Simulation summary

According to r²SCAN+rVV10//rev-vdW-DF2, solid C8H24GeN4O4 (SMILES CN(C)[O][Ge]([O]N(C)C)([O]N(C)C)[O]N(C)C) (molecular crystal, space group P-1, 2 formula units per primitive cell) (remark: the same calculation in rev-vdW-DF2 missed its lab check on differences between like compounds) has a static energy of sublimation ΔE_sub, phonons and molecular vibrations excluded of 119.3 kJ/mol and an enthalpy of sublimation at 298 K, estimated as the static sublimation energy minus 2RT of 114.4 kJ/mol.
According to r²SCAN-D4//rev-vdW-DF2, Ti(C5H5)Cl3(s) (P21/m molecular crystal with 2 formula units in the primitive unit cell) (remark: the same calculation in rev-vdW-DF2 missed its lab check on differences between like compounds) has a static energy of sublimation ΔE_sub, phonons and molecular vibrations excluded of 78.3 kJ/mol, a molar enthalpy of sublimation at T = 298 K of 72.7 kJ/mol and a D4 contribution to ΔE_sub (static) of 39.1 kJ/mol.